kusachiite (copper bismuth oxide), face: (1 0 0), rich: Bi
functional: r²SCAN+rVV10
minimum surface energy among (100) terminations at the Bi-rich end of the chemical potential range: 0.83 J/m2